First-principles data

- Nb2CTeS (space group P3m1, #156): r²SCAN electron-phonon resistivity at 300 K 140.0 μΩ·cm